Calculated properties

Crystal, Symmetry, System, Method, Remark, DOS within ~0.2 eV of EF [states/eV per atom]
CrIr, P4/mmm, "(110) surface, 5.6 Å film", DFT-PBEsol, "doubtful: the cells may be in different spin or electronic states, so their differences needn't come from the stated change", 1.276